Calculations on Cs2RbGa9 (I-4m2) with DFT (PBEsol) (remark: doubtful: it includes the strain energy of another functional's geometry) yield an energy of mixing from RbGa3 and CsGa3 in the I-4m2 structure of -0.951 meV/atom.